Computed values

Compound, System, Theory, Remark, Result
alpha-Al₂O₃, "Zn incorporated on the Al sublattice neighboring the H interstitial (Zn_Al–Hᵢ), charge 0, C1 symmetry, local vibrational mode: the 3rd highest of 3, a bend or wag of H across its bond to O", HSE06 at r2SCAN's lattice, -, harmonic vibrational wavenumber 1023 cm-1
amorphous phase of In-Ga-Zn-O with 1:1:2 cation stoichiometry, "O atom (bonded to 1 Ga and 2 Zn; to 1 Ga and 3 Zn without the defect; 2.71 Å from the defect) at an O vacancy (charge +2; the missing O was bonded to 1 Ga and 2 Zn; nearest metals Zn at 1.9 Å, Zn at 2.1 Å, Ga at 2.6 Å, Ga at 3.1 Å and Zn at 3.2 Å)", LAK on r2SCAN geometries, such values missed their lab check; a learned potential made the glass, C_Q (e²qQ/h) of ¹⁷O -2.89 MHz
"thermal ALD of MoSi2 on Si-terminated hexagonal MoSi2(10-11) from MoO2Cl2, then SiHCl3, then H2", "doses: 10 Pa for 2 s then 100 Pa for 10 s then 100 Pa for 10 s, with 5 s purges", a mean-field microkinetic model on rev-vdW-DF2 (worse than guessing on published processes), "this model missed its lab check; some by-products' volatility is assumed; saturation is unsure, as dense layers rebuild the surface; no growth of MoSi2, with solid SiO2 favoured; that may be false, as this functional puts deposition too far uphill; not yet steady", net Mo growth per cycle at 100 °C 0.0090 atoms/nm²; net Si growth per cycle at 100 °C 0.018 atoms/nm²
tBuCOOH adsorbed on amorphous SiO2 with 2.1 OSiMe3 and 2.1 OH per nm², "coverage 0.69 per nm², reacted: C6H13O2 (with CH3 from the surface, on Si)", HSE06-D3//r2SCAN+rVV10, "not checked against measurements; one small patch, and a learned potential made the glass; the surface is metastable, as it has a lower form; other products may be lower", reactive adsorption energy relative to the gas-phase molecule (negative = exothermic) -1.20 eV
amorphous In2O3, "O atom (bonded to 3 In; 3.32 Å from the defect) at an O vacancy holding one H (charge -1; as H on metal; the missing O was bonded to 3 In; nearest metals In at 1.4 Å, In at 1.9 Å, In at 2.3 Å, In at 3.1 Å and In at 3.8 Å)", HSE06 on r2SCAN geometries, "such values missed their lab check; a learned potential made the glass; metals trap two of the electrons, and in HSE06 such forms are almost never as stable as charge +1", C_Q (e²qQ/h) of ¹⁷O 4.61 MHz
shorted FeCAP made of (001)-oriented Pca21 Hf₀.₅Zr₀.₅O₂ and W(110) electrodes, "8 cation planes thick, ordered alloy, bcc W strained to fit the film, abrupt single-domain model, polarization counted from cubic fluorite, with Y in place of all the outermost cations and 1/2 O removed for each outermost cation at its top interface, polarized away from the top interface, planes counted from the interface that the polarization points away from", r2SCAN+rVV10, not checked against measurements, out-of-plane polar off-centering of cations relative to anions in cation plane 2 0.35 Å; out-of-plane polar off-centering of cations relative to anions in cation plane 3 0.27 Å; out-of-plane polar off-centering of cations relative to anions in cation plane 4 0.27 Å; out-of-plane polar off-centering of cations relative to anions in cation plane 5 0.27 Å; out-of-plane polar off-centering of cations relative to anions in cation plane 6 0.28 Å; out-of-plane polar off-centering of cations relative to anions in cation plane 7 0.28 Å
amorphous phase of In-Ga-Zn-O with 5:1:3 cation stoichiometry, "O atom (bonded to 2 In and 2 Zn; 3.56 Å from the defect) at an O vacancy holding two H (charge +2; as one H on metal and a hydroxyl; the missing O was bonded to 2 In and 1 Zn; nearest metals In at 2.0 Å, In at 2.1 Å, Zn at 2.3 Å, In at 3.2 Å and Zn at 3.3 Å)", LAK on r2SCAN geometries, such values missed their lab check; a learned potential made the glass, C_Q (e²qQ/h) of ¹⁷O -2.31 MHz
amorphous phase of In-Ga-Zn-O with 1:3:2 cation stoichiometry, "O atom (bonded to 1 In and 2 Ga; to 1 In, 2 Ga and 1 Zn without the defect; 1.55 Å from the defect) at an O vacancy (charge +2; the missing O was bonded to 2 In and 1 Ga; nearest metals Ga at 2.0 Å, Ga at 2.4 Å, In at 2.4 Å, In at 3.0 Å and Ga at 3.0 Å)", LAK on r2SCAN geometries, such values missed their lab check; a learned potential made the glass; includes a lasting rearrangement of the glass, C_Q (e²qQ/h) of ¹⁷O 3.31 MHz